When a neutral B vacancy (next to 4 As) in Ga3B3NAs5 (P2) (24-atom cell) is calculated with HSE06, the calculated HOMO-LUMO gap is 0.000 eV.
We ran PBEsol on a neutral vacancy on the Nb sublattice (VNb) in Nb1 Ru2 Ti1 (P4/mmm, tetragonal) (periodic cell with 32 atoms) and found that its density of states within about 0.4 eV of the Fermi energy is 0.577 states/eV per atom.
When a Fe1 N1 Zr3(110) slab (Cmcm, orthorhombic) (6.2 Å slab) is calculated with HSE06, the WF is 2.88 eV.
When Co8 Mo1 Ta2 W1 (P3m1, trigonal) is calculated with PBEsol, the density of states within about 0.4 eV of the Fermi energy is 1.487 states/eV per atom and the largest local spin magnetic moment μ_spin is 0.000 μ_B.